Simulation summary

With r²SCAN+rVV10, we obtain for amorphous Hf51Ti49 oxide (remark: a learned potential made the glass) a harmonic specific heat at 500 K of 0.451 kJ/(kg K) and a harmonic specific heat at 600 K of 0.468 kJ/(kg K). Calculations on glassy SiO2-K2O-MgO (17.6 mol% K2O and 10.6 mol% MgO, balance SiO2) with r²SCAN+rVV10 (remark: a learned potential made the glass; the cells have voids) yield a harmonic specific heat at 100 K of 0.328 kJ/(kg K), a harmonic specific heat at 150 K of 0.467 kJ/(kg K), a harmonic specific heat at 200 K of 0.578 kJ/(kg K), a harmonic specific heat at 250 K of 0.668 kJ/(kg K), a harmonic specific heat at 300 K of 0.742 kJ/(kg K) and a harmonic specific heat at 400 K of 0.853 kJ/(kg K). With r²SCAN+rVV10, we obtain for glassy Te54Si46 (remark: a learned potential made the glass) a harmonic specific heat at 100 K of 0.180 kJ/(kg K), a harmonic specific heat at 150 K of 0.222 kJ/(kg K), a harmonic specific heat at 200 K of 0.248 kJ/(kg K), a harmonic specific heat at 250 K of 0.264 kJ/(kg K), a harmonic specific heat at 300 K of 0.275 kJ/(kg K) and a harmonic specific heat at 400 K of 0.287 kJ/(kg K). With r²SCAN, we obtain for amorphous Co75Hf19Ga6 (remark: a learned potential made the glass) a harmonic specific heat at 500 K of 0.295 kJ/(kg K) and a harmonic specific heat at 600 K of 0.297 kJ/(kg K). Calculations on amorphous Zn78Ga22 oxide with r²SCAN+rVV10 (remark: a learned potential made the glass) yield a harmonic specific heat at 100 K of 0.237 kJ/(kg K), a harmonic specific heat at 150 K of 0.332 kJ/(kg K), a harmonic specific heat at 200 K of 0.404 kJ/(kg K), a harmonic specific heat at 250 K of 0.457 kJ/(kg K), a harmonic specific heat at 300 K of 0.495 kJ/(kg K) and a harmonic specific heat at 400 K of 0.543 kJ/(kg K). Calculations on glassy SiO2/Al2O3-doped HfO2 (19.7 mol% SiO2 and 3.6 mol% Al2O3) with r²SCAN+rVV10 (remark: a learned potential made the glass) yield a harmonic specific heat at 500 K of 0.376 kJ/(kg K) and a harmonic specific heat at 600 K of 0.391 kJ/(kg K). Calculations on glassy Ta2O5-BaO-GeO2 (24.2 mol% BaO and 14.5 mol% GeO2, balance Ta2O5) with r²SCAN+rVV10 (remark: a learned potential made the glass) yield a harmonic specific heat at 100 K of 0.137 kJ/(kg K), a harmonic specific heat at 150 K of 0.195 kJ/(kg K), a harmonic specific heat at 200 K of 0.240 kJ/(kg K), a harmonic specific heat at 250 K of 0.274 kJ/(kg K), a harmonic specific heat at 300 K of 0.300 kJ/(kg K) and a harmonic specific heat at 400 K of 0.334 kJ/(kg K). With r²SCAN+rVV10, we obtain for glassy Ta2O5-Al2O3-ZrO2 (23.4 mol% Al2O3 and 13.1 mol% ZrO2, balance Ta2O5) (remark: a learned potential made the glass) a harmonic specific heat at 100 K of 0.137 kJ/(kg K), a harmonic specific heat at 150 K of 0.206 kJ/(kg K), a harmonic specific heat at 200 K of 0.261 kJ/(kg K), a harmonic specific heat at 250 K of 0.303 kJ/(kg K), a harmonic specific heat at 300 K of 0.336 kJ/(kg K) and a harmonic specific heat at 400 K of 0.379 kJ/(kg K). With r²SCAN+rVV10, we obtain for amorphous Ge25Te75 (remark: a learned potential made the glass) a harmonic specific heat at 100 K of 0.176 kJ/(kg K), a harmonic specific heat at 150 K of 0.197 kJ/(kg K), a harmonic specific heat at 200 K of 0.206 kJ/(kg K), a harmonic specific heat at 250 K of 0.210 kJ/(kg K), a harmonic specific heat at 300 K of 0.213 kJ/(kg K) and a harmonic specific heat at 400 K of 0.216 kJ/(kg K). Calculations on glassy Si0.73Al0.27O0.37N with r²SCAN+rVV10 (remark: a learned potential made the glass) yield a harmonic specific heat at 100 K of 0.180 kJ/(kg K), a harmonic specific heat at 150 K of 0.337 kJ/(kg K), a harmonic specific heat at 200 K of 0.482 kJ/(kg K), a harmonic specific heat at 250 K of 0.607 kJ/(kg K), a harmonic specific heat at 300 K of 0.712 kJ/(kg K) and a harmonic specific heat at 400 K of 0.868 kJ/(kg K). Calculations on glassy Ge0.4S0.6 with r²SCAN+rVV10 (remark: a learned potential made the glass) yield a harmonic specific heat at 500 K of 0.495 kJ/(kg K) and a harmonic specific heat at 600 K of 0.501 kJ/(kg K). Calculations on glassy Al2O3/TiO2-doped HfO2 (8.7 mol% Al2O3 and 8.7 mol% TiO2) with r²SCAN+rVV10 (remark: a learned potential made the glass) yield a harmonic specific heat at 500 K of 0.368 kJ/(kg K) and a harmonic specific heat at 600 K of 0.382 kJ/(kg K). With r²SCAN+rVV10, we obtain for glassy Si0.37B0.18C0.05H0.4 (density 2.195 g/cm³) (remark: a learned potential made the glass; the alloy has partly unmixed) a harmonic specific heat at 500 K of 1.28 kJ/(kg K) and a harmonic specific heat at 600 K of 1.38 kJ/(kg K). Calculations on glassy Si0.79B0.21O1.38N0.34 with r²SCAN+rVV10 (remark: a learned potential made the glass; the cells have voids) yield a harmonic specific heat at 500 K of 1.01 kJ/(kg K) and a harmonic specific heat at 600 K of 1.08 kJ/(kg K). With r²SCAN+rVV10, we obtain for glassy Bi2O3-WO3 (49.6 mol% WO3, balance Bi2O3) (remark: a learned potential made the glass; the cells have voids) a harmonic specific heat at 100 K of 0.137 kJ/(kg K), a harmonic specific heat at 150 K of 0.181 kJ/(kg K), a harmonic specific heat at 200 K of 0.213 kJ/(kg K), a harmonic specific heat at 250 K of 0.236 kJ/(kg K), a harmonic specific heat at 300 K of 0.254 kJ/(kg K) and a harmonic specific heat at 400 K of 0.276 kJ/(kg K). Calculations on glassy ZrO2-Al2O3 (30.7 mol% Al2O3, balance ZrO2) with r²SCAN+rVV10 (remark: a learned potential made the glass) yield a harmonic specific heat at 500 K of 0.671 kJ/(kg K) and a harmonic specific heat at 600 K of 0.699 kJ/(kg K). With r²SCAN+rVV10, we obtain for glassy La0.5Lu0.5O1.23N0.18 (remark: a learned potential made the glass) a harmonic specific heat at 100 K of 0.145 kJ/(kg K), a harmonic specific heat at 150 K of 0.200 kJ/(kg K), a harmonic specific heat at 200 K of 0.239 kJ/(kg K), a harmonic specific heat at 250 K of 0.264 kJ/(kg K), a harmonic specific heat at 300 K of 0.282 kJ/(kg K) and a harmonic specific heat at 400 K of 0.302 kJ/(kg K). Calculations on glassy Al2O3-doped HfO2 (13 mol% Al2O3) with r²SCAN+rVV10 (remark: a learned potential made the glass) yield a harmonic specific heat at 100 K of 0.121 kJ/(kg K), a harmonic specific heat at 150 K of 0.184 kJ/(kg K), a harmonic specific heat at 200 K of 0.235 kJ/(kg K), a harmonic specific heat at 250 K of 0.275 kJ/(kg K), a harmonic specific heat at 300 K of 0.304 kJ/(kg K) and a harmonic specific heat at 400 K of 0.342 kJ/(kg K). With r²SCAN+rVV10, we obtain for glassy C–H (60 at.% C and 40 at.% H, density 1.737 g/cm³) (remark: a learned potential made the glass) a harmonic specific heat at 100 K of 0.255 kJ/(kg K), a harmonic specific heat at 150 K of 0.441 kJ/(kg K), a harmonic specific heat at 200 K of 0.630 kJ/(kg K), a harmonic specific heat at 250 K of 0.823 kJ/(kg K), a harmonic specific heat at 300 K of 1.02 kJ/(kg K) and a harmonic specific heat at 400 K of 1.38 kJ/(kg K). Calculations on glassy Al2O3-B2O3-MgO (33.6 mol% Al2O3 and 30.3 mol% B2O3, balance MgO) with r²SCAN+rVV10 (remark: a learned potential made the glass) yield a harmonic specific heat at 100 K of 0.274 kJ/(kg K), a harmonic specific heat at 150 K of 0.453 kJ/(kg K), a harmonic specific heat at 200 K of 0.608 kJ/(kg K), a harmonic specific heat at 250 K of 0.737 kJ/(kg K), a harmonic specific heat at 300 K of 0.843 kJ/(kg K) and a harmonic specific heat at 400 K of 0.998 kJ/(kg K). Calculations on glassy ZnO-B2O3-GeO2-SiO2 (20.5 mol% GeO2, 20.5 mol% SiO2 and 13.6 mol% B2O3, balance ZnO) with r²SCAN+rVV10 (remark: a learned potential made the glass) yield a harmonic specific heat at 500 K of 0.720 kJ/(kg K) and a harmonic specific heat at 600 K of 0.758 kJ/(kg K). With r²SCAN, we obtain for melt-quenched amorphous W53Y47 (remark: a learned potential made the glass; the alloy has partly unmixed) a harmonic specific heat at 500 K of 0.177 kJ/(kg K) and a harmonic specific heat at 600 K of 0.178 kJ/(kg K). With r²SCAN+rVV10, we obtain for amorphous Si oxynitride with 59% N (remark: a learned potential made the glass) a harmonic specific heat at 100 K of 0.188 kJ/(kg K), a harmonic specific heat at 150 K of 0.340 kJ/(kg K), a harmonic specific heat at 200 K of 0.478 kJ/(kg K), a harmonic specific heat at 250 K of 0.599 kJ/(kg K), a harmonic specific heat at 300 K of 0.702 kJ/(kg K) and a harmonic specific heat at 400 K of 0.857 kJ/(kg K). With r²SCAN+rVV10, we obtain for glassy C61B24N15 (density 3.048 g/cm³) (remark: a learned potential made the glass; the glass is under strong stress) a harmonic specific heat at 100 K of 0.0747 kJ/(kg K), a harmonic specific heat at 150 K of 0.203 kJ/(kg K), a harmonic specific heat at 200 K of 0.368 kJ/(kg K), a harmonic specific heat at 250 K of 0.549 kJ/(kg K), a harmonic specific heat at 300 K of 0.727 kJ/(kg K) and a harmonic specific heat at 400 K of 1.04 kJ/(kg K). With r²SCAN+rVV10, we obtain for glassy HfO2-Lu2O3-ZrO2 (37.3 mol% ZrO2 and 20.5 mol% Lu2O3, balance HfO2) (remark: a learned potential made the glass) a harmonic specific heat at 100 K of 0.130 kJ/(kg K), a harmonic specific heat at 150 K of 0.193 kJ/(kg K), a harmonic specific heat at 200 K of 0.243 kJ/(kg K), a harmonic specific heat at 250 K of 0.279 kJ/(kg K), a harmonic specific heat at 300 K of 0.305 kJ/(kg K) and a harmonic specific heat at 400 K of 0.337 kJ/(kg K). Calculations on amorphous Si60P30Al10 oxide with r²SCAN+rVV10 (remark: a learned potential made the glass) yield a harmonic specific heat at 500 K of 0.964 kJ/(kg K) and a harmonic specific heat at 600 K of 1.03 kJ/(kg K). With r²SCAN+rVV10, we obtain for glassy ZrO2-PbO (30 mol% PbO, balance ZrO2) (remark: a learned potential made the glass) a harmonic specific heat at 500 K of 0.401 kJ/(kg K) and a harmonic specific heat at 600 K of 0.412 kJ/(kg K). Calculations on glassy Te53Ge26P14Si7 with r²SCAN+rVV10 (remark: a learned potential made the glass) yield a harmonic specific heat at 500 K of 0.263 kJ/(kg K) and a harmonic specific heat at 600 K of 0.264 kJ/(kg K). With r²SCAN+rVV10, we obtain for amorphous Si72B28 oxide (remark: a learned potential made the glass; the cells have voids) a harmonic specific heat at 500 K of 1.02 kJ/(kg K) and a harmonic specific heat at 600 K of 1.10 kJ/(kg K). Calculations on amorphous Si oxynitride with 20% N with r²SCAN+rVV10 (remark: a learned potential made the glass) yield a harmonic specific heat at 100 K of 0.230 kJ/(kg K), a harmonic specific heat at 150 K of 0.382 kJ/(kg K), a harmonic specific heat at 200 K of 0.513 kJ/(kg K), a harmonic specific heat at 250 K of 0.626 kJ/(kg K), a harmonic specific heat at 300 K of 0.721 kJ/(kg K) and a harmonic specific heat at 400 K of 0.868 kJ/(kg K). Calculations on glassy Al0.47B0.34Si0.19O1.48N0.08 with r²SCAN+rVV10 (remark: a learned potential made the glass) yield a harmonic specific heat at 100 K of 0.259 kJ/(kg K), a harmonic specific heat at 150 K of 0.426 kJ/(kg K), a harmonic specific heat at 200 K of 0.573 kJ/(kg K), a harmonic specific heat at 250 K of 0.698 kJ/(kg K), a harmonic specific heat at 300 K of 0.802 kJ/(kg K) and a harmonic specific heat at 400 K of 0.959 kJ/(kg K). Calculations on amorphous As40Te34Se26 with r²SCAN+rVV10 (remark: a learned potential made the glass) yield a harmonic specific heat at 100 K of 0.199 kJ/(kg K), a harmonic specific heat at 150 K of 0.230 kJ/(kg K), a harmonic specific heat at 200 K of 0.244 kJ/(kg K), a harmonic specific heat at 250 K of 0.251 kJ/(kg K), a harmonic specific heat at 300 K of 0.255 kJ/(kg K) and a harmonic specific heat at 400 K of 0.260 kJ/(kg K).